Task: estimate the r²SCAN+rVV10 result for a C atom (in CH3; bonded to 3 H, and to Si of the surface) of reacted GaMe3 (split into C2H6Ga (on Si) and CH3 (on Si)) on Si(100)-(2×1), with one F on each dimer atom (coverage 0.85 per nm²) (remark: other products may be lower).
Answer: C-H bond distance 1.09 Å, distance from adsorbate C to the bonded surface Si atom 1.89 Å and perpendicular height above the outermost heavy atom of the adsorbate-free substrate -0.4 Å

Q: What does LDA on r²SCAN+rVV10 geometries give for a shorted capacitor of polar (Pca21) Hf0.5Zr0.5O2 (001) between W(110) electrodes (8 cation planes thick, ordered alloy, bcc W strained to fit the film, abrupt single-domain model, polarization counted from cubic fluorite) (remark: the same calculation in HSE06 missed its lab check)?
A: The n-type SBH (polarization away from the interface) is 1.33 eV, the electron SBH at the interface on the head side of the polarization vector is 1.56 eV, the p-type SBH (polarization away from the interface) is 2.67 eV and the depth of the valence-band maximum below the electrode Fermi level (P toward the interface) is 2.44 eV.

Q: What does LC-ωPBE-D3(BJ)/SMD//B3LYP-D4 give for the aqueous cleavage of the Si-Si bond of Si(OH)3-SiH3 (a cluster model of silicon) by water (helped by H3PO4) (3 further explicit waters, etchant at 1 mol/L, associative path) (remark: this method missed its lab check)?
A: The G(reactant complex) − G(separated reactants) at 25 °C is 27.6 kJ mol⁻¹, the ΔGIM relative to the sum of the isolated reactants (adduct intermediate, T = 25 °C) is 81.4 kJ mol⁻¹, the ΔG‡ of TS2 for Si–Si scission with 3 H transfers at 25 °C, measured from the separated reactants is 114.3 kJ mol⁻¹ and the ΔG of the product complex vs. separated reactants (25 °C) is -75.5 kJ mol⁻¹.

Q: What does optB88-vdW//rev-vdW-DF2 give for SiCl(CH3)3 adsorbed on Ru(0001) (remark: the same calculation in rev-vdW-DF2 missed its lab check on binding energies)?
A: The harmonic free energy of adsorption at 10 Pa and 200 °C is 0.40 eV, the harmonic free energy of adsorption at 10 Pa and 300 °C is 0.63 eV and the harmonic free energy of adsorption at 10 Pa and 400 °C is 0.86 eV.

Q: What does transition-state theory with Eckart tunneling on r²SCAN-D4//ωB97X-D3(BJ) give for the vapor-phase conversion of MoF₆ and CH₃ into MoF₅ and CH₃F by an abstraction mechanism (remark: not checked against measurements)?
A: The log10 k_HPL at 100 °C (k in cm³/molecule/s) is -11.8, the log10 k_HPL at 200 °C (k in cm³/molecule/s) is -11.8, the log10 k_HPL at 300 °C (k in cm³/molecule/s) is -11.7 and the log10 k_HPL at 400 °C (k in cm³/molecule/s) is -11.6.

Q: What does scalar-relativistic MP2 give for an isolated pair of neutral Sr and Y atoms (lowest electronic state found, relative to the separate atoms) (remark: not checked against measurements; less sure, as one determinant describes the pair poorly)?
A: The potential energy of interaction with the atoms 2 Å apart is 6.179 eV, the potential energy of interaction with the atoms 2.2 Å apart is 3.762 eV, the potential energy of interaction with the atoms 2.4 Å apart is 2.418 eV, the potential energy of interaction with the atoms 2.6 Å apart is 1.743 eV and the potential energy of interaction with the atoms 2.8 Å apart is 0.771 eV.

Q: What does RPBE//rev-vdW-DF2 give for the reaction Ni(iPr-amd)2* → Ni(CH3CH(CH3)NC(CH3)NC(CH3)CH3)(iPr-amd)* + H* on Al/Ni-terminated NiAl(110) precovered with 0.6 iPr-amd per nm² (1.64 nm² cell, iPr-amd: N,N'-diisopropylacetamidinate)?
A: The ETS relative to the gas-phase reactant is 2.52 eV.

Task: estimate the ωB97M-V//ωB97X-D3(BJ) result for the gas-phase dissociation Cr(CO)4 → Cr(CO)3 + CO (remark: not checked against measurements; the double hybrid and the other functionals disagree; a ground state's spin is unsure).
Answer: BDE(0 K) 1.26 eV

Q: What does r²SCAN+rVV10 give for a short-circuited SrRuO₃/BaTiO₃/SrRuO₃ (001) capacitor with a tetragonal P4mm film and RuO₂-terminated electrodes (17 cation planes thick, ending in BaO, cubic perovskite SrRuO3 strained to fit the film, abrupt single-domain model, with La in place of all the outermost cations at its top interface, polarized away from the top interface, reached by spontaneous reversal from the opposite polarity, at the interface that the polarization points away from) (remark: not checked against measurements)?
A: The density of atomic contacts across the interface between film-side La and electrode-side Ru is 25.4 per nm², the shortest La(film)–Ru(electrode) distance is 3.39 Å, the average La–Ru contact length (La in the film, Ru in the electrode) is 3.39 Å, the density of atomic contacts across the interface between film-side La and electrode-side Sr is 6.4 per nm², the shortest La(film)–Sr(electrode) distance is 3.97 Å and the average La–Sr contact length (La in the film, Sr in the electrode) is 3.97 Å.

Q: What does LAK on r²SCAN geometries give for an O atom (bonded to 1 In, 1 Ga and 1 Zn; 3.98 Å from the defect) at interstitial H (charge +1; as a hydroxyl; nearest metals Ga at 2.3 Å, Zn at 2.6 Å, In at 2.6 Å, Zn at 3.1 Å and Zn at 3.4 Å) in low-density a-InGaZnO₄ model with ρ = 5.24 g·cm⁻³ (remark: such values missed their lab check; a learned potential made the glass)?
A: The nuclear quadrupole coupling constant C_Q of ¹⁷O is 3.82 MHz.

Q: What does rev-vdW-DF2 on r²SCAN+rVV10 geometries give for individual Re atom on a free-standing 1H-MoS₂ membrane with a hole of one Mo atom and the six S atoms bonded to it (remark: not checked against measurements; the empty opening is metastable; a trap on the path costs more to leave; leaving the opening costs more)?
A: The penetration barrier through the sheet from the landing site is 0.38 eV.

Q: What does LDA on r²SCAN+rVV10 geometries give for a freestanding (112̄0)-oriented α-Al₂O₃ (corundum structure, R3̄c) film 6 cation layers thick (indexing cell 4.8 Å × 4.8 Å × 13.0 Å, H₂O uptake of 2 per 36 Å² per side) (remark: not checked against measurements; sensitive to the arrangement of H)?
A: The vacuum-level difference ΔE_vac between the two sides (absolute value) is 0.00 eV.